DFT results

- NiAl (Pm-3m), Co migration by the vacancy mechanism, on Ni's site, paired with a vacancy of Ni: r²SCAN (remark: this method missed its lab check; an upper bound) activation energy of diffusion at a fixed vacancy concentration 3.16 eV